Crystal & Symmetry & Theory & Lattice parameter a [Å] & Length of lattice vector c [Å] \\
\hline
tetragonal Cu$_{2}$CoF$_{4}$ & P4$_{1}$22 & PBE+U & 6.781 & 8.577 \\